Computed values

## C54 titanium disilicide (001), 8.5 Å thick film
DFT (PBEsol) results
surface energy γ: 2.14 J/m^2

## tetragonal CoFeCeP2 (100) (I-4m2, no. 119), 3.7 Å thick film
PET-OMat-S (machine-learned potential) results
surface energy γ: 1.47 J/m^2

## SrHBr (P4/nmm), (100) surface, 10.5 Å film
DFT (r2SCAN) results
surface energy γ: 0.51 J/m^2

## corundum-type In2O3 (R-3c), (0001) surface, 4.9 Å film
DFT (PBE) results
remark: doubtful: it includes the strain energy of another functional's geometry
surface energy γ: 1.15 J/m^2

## orthorhombic GaIn2As2Sb (010) (Imm2, no. 44), 6.4 Å thick film
DFT (PBEsol) results
surface energy γ: 0.59 J/m^2

## Zr3N2 (R-3c), (0001) surface, 7.8 Å film
DFT (r2SCAN) results
remark: doubtful: it includes the strain energy of another functional's geometry
surface energy γ: 2.60 J/m^2

## trigonal MoW2Nb3 (11-20) (P3m1, no. 156), 9.1 Å thick film
MACE-MPA-0 (machine-learned potential) results
surface energy γ: 2.59 J/m^2

## tetragonal ordered Hf0.2Zr0.8N (001) (I4/m, no. 87), 4.5 Å thick film
vdW-DF-C09 results
remark: doubtful: it includes the strain energy of another functional's geometry
surface energy γ: 2.03 J/m^2

## monoclinic Mo3Nb2 (100) (C2/m, no. 12), 6.5 Å thick film
rev-vdW-DF2 results
surface energy γ: 3.33 J/m^2

## orthorhombic ordered Sn0.5Si0.5O2 (010) (Cmmm, no. 65), 6.4 Å thick film
SevenNet-0+D3(BJ) (machine-learned potential) results
surface energy γ: 1.25 J/m^2

## cubic CdAg2Li (110) (Fm-3m, no. 225), 7.0 Å thick film
r2SCAN+D3(BJ) results
remark: doubtful: it includes the strain energy of another functional's geometry
surface energy γ: 1.04 J/m^2

## LiHg3 (P63/mmc), (0001) surface, 4.8 Å film
DFT (r2SCAN) results
surface energy γ: 0.44 J/m^2

## rokühnite (H4FeO2Cl2), (110) surface plane, 17.3 Å thick film
DFT (r2SCAN) results
remark: doubtful: the cell isn't fully relaxed
surface energy γ: 0.04 J/m^2

## cubic manganese sulfide (001) (Fm-3m, no. 225), 9.9 Å thick film
DFT (PBEsol) results
remark: not the ground state; doubtful: the reference from which the result counts may be unsound
surface energy γ: 0.48 J/m^2

## monoclinic WTi (001) (P21/m, no. 11), 10.3 Å thick film
DFT (PBE) results
remark: doubtful: it includes the strain energy of another functional's geometry
surface energy γ: 2.51 J/m^2

## KFe2S3 (Cmcm), (110) surface, 13.3 Å film
DFT (r2SCAN) results
remark: doubtful
surface energy γ: 0.18 J/m^2

## tetragonal tungsten digermanide (110) (I4/mmm, no. 139), 11.7 Å thick film
RPBE results
remark: doubtful: it includes the strain energy of another functional's geometry
surface energy γ: 1.52 J/m^2

## η2-CuAl (100), 10.9 Å thick film
DFT (r2SCAN) results
remark: doubtful: it includes the strain energy of another functional's geometry
surface energy γ: 1.68 J/m^2

## trigonal MnCdTe2 (11-20) (P3m1, no. 156), 4.5 Å thick film
DFT (PBE) results
remark: not the ground state; doubtful: it includes the strain energy of another functional's geometry
surface energy γ: 0.25 J/m^2

## cubic sodium (001) (Pm-3n, no. 223), 4.1 Å thick film
PET-OMAD-S (machine-learned potential) results
surface energy γ: 0.24 J/m^2
experiment: Na (Im-3m): mean surface energy 0.28 J/m²

## hexagonal RuMo (11-20) (P-6m2, no. 187), 6.8 Å thick film
r2SCAN+SOC results
remark: doubtful: it includes the strain energy of another functional's geometry
surface energy γ: 2.82 J/m^2

## trigonal MoTaN2 (10-10) (P-3m1, no. 164), 9.9 Å thick film
SevenNet-0 (machine-learned potential) results
surface energy γ: 1.05 J/m^2

## trigonal Zn2CaAs2 (10-11) (P-3m1, no. 164), 9.7 Å thick film
DFT (PBE) results
surface energy γ: 0.69 J/m^2

## wurtzite AlAs (P63mc), (11-20) surface, 8.1 Å film
DFT (PBEsol) results
surface energy γ: 0.73 J/m^2

## MnP-type PdSi (Pnma), (100) surface, 13.9 Å film
DFT-LDA results
remark: doubtful: it includes the strain energy of another functional's geometry
surface energy γ: 1.94 J/m^2

## wurtzite indium antimonide (11-20) (P63mc, no. 186), 9.2 Å thick film
DFT (r2SCAN) results
surface energy γ: 0.38 J/m^2

## CuPt-ordered GaP0.5As0.5 (11-20) (R3m, no. 160), 5.8 Å thick film
DFT-LDA results
surface energy γ: 0.93 J/m^2

## η-Sn4Au (110) (Ccce, no. 68), 11.5 Å thick film
DFT (r2SCAN) results
surface energy γ: 0.43 J/m^2

## hexagonal Hf3As2S3 (10-10) (P-62m, no. 189), 6.2 Å thick film
DFT (r2SCAN) results
remark: doubtful: it includes the strain energy of another functional's geometry
surface energy γ: 1.71 J/m^2

## bcc iron (001), 8.4 Å thick film
EAM (force field) results
surface energy γ: 1.79 J/m^2
experiment: Fe (Im-3m): mean surface energy 2 J/m²

## CuPt-ordered InSb0.5As0.5 (11-20) (R3m, no. 160), 9.1 Å thick film
RPBE results
remark: doubtful: it includes the strain energy of another functional's geometry
surface energy γ: 0.29 J/m^2

## B2 ZnAu (110), 11.2 Å thick film
WC results
remark: doubtful: it includes the strain energy of another functional's geometry
surface energy γ: 1.19 J/m^2